Simulation summary

α-cristobalite SiO2(101) with 4.9 single silanols per nm², reaction O-InMe(dmp)* + NH3 → O-In(NH2)(dmp)* + CH4 (co-reactant's ligand exchange; following O-H* + InMe2(dmp) → O-InMe(dmp)* + CH4; the grafted In is bonded to one O of the surface; dmp = 3-dimethylaminopropyl), 1.63 nm² cell / transition-state theory on HSE06-D3(BJ)//r2SCAN+rVV10 (remark: r2SCAN+rVV10 missed its lab check on barriers; a higher saddle may lie on the way) / lg(r/s⁻¹) per vacant site for reaction from the gas phase at 100 °C and 1 Torr -6.8 / lg(r/s⁻¹) per vacant site for reaction from the gas phase at 200 °C and 1 Torr -4.9 / lg(r/s⁻¹) per vacant site for reaction from the gas phase at 300 °C and 1 Torr -3.7 / lg(r/s⁻¹) per vacant site for reaction from the gas phase at 400 °C and 1 Torr -2.9 / log10 of the rate constant (s⁻¹) for reaction from the adsorbed state at 100 °C -4.9 / log10 of the rate constant (s⁻¹) for reaction from the adsorbed state at 200 °C -1.3